DFT results

r2SCAN run on ScFe₄Ga₈ intermetallic [I4/mmm, No. 139] finished: ρλ product along the least favorable axis = 22.3 ×10⁻¹⁶ Ω m², transport spin polarization Pt = 25 %
r2SCAN run on Sc₂RhIrGa₄ intermetallic [Amm2, No. 38] finished: ρλ product along the least favorable axis = 14.2 ×10⁻¹⁶ Ω m²
r2SCAN run on YPtAl₁₁ intermetallic [C2/m, No. 12] finished: ρλ product along the least favorable axis = 15.3 ×10⁻¹⁶ Ω m²
r2SCAN run on titanium bismuth telluride Ti₈Bi₂Te [C2/m, No. 12] finished: ρλ product along the least favorable axis = 81.9 ×10⁻¹⁶ Ω m², transport spin polarization Pt = 35 %
r2SCAN run on Zn₃Ga₇ intermetallic [C2/m, No. 12] finished: ρλ product along the least favorable axis = 7.44 ×10⁻¹⁶ Ω m²
r2SCAN run on yttrium ruthenium copper germanide YRuCuGe₂ [I4̄m2, No. 119] finished: ρλ product along the least favorable axis = 19.8 ×10⁻¹⁶ Ω m²
r2SCAN run on hafnium carbide Hf₄C₃ [R3̄m, No. 166] finished: ρλ product along the least favorable axis = 36.3 ×10⁻¹⁶ Ω m²
r2SCAN run on Sc₆RhCu₅ intermetallic [Cmmm, No. 65] finished: ρλ product along the least favorable axis = 12.7 ×10⁻¹⁶ Ω m²
r²SCAN+rVV10 run on nickel palladium telluride NiPdTe₄ [P2/m, No. 10] finished: ρλ product along the least favorable axis = 17.3 ×10⁻¹⁶ Ω m²
r2SCAN run on rhodium tin antimonide Rh₂SnSb [Pmc2₁, No. 26] finished: ρλ product along the least favorable axis = 55.1 ×10⁻¹⁶ Ω m²
r2SCAN run on Ca₂Ag₃GaSn₄ intermetallic [P4̄m2, No. 115] finished: ρλ product along the least favorable axis = 160 ×10⁻¹⁶ Ω m²
r2SCAN run on Sc₄Ru₃Au intermetallic [P4/mmm, No. 123] finished: ρλ product along the least favorable axis = 16.6 ×10⁻¹⁶ Ω m²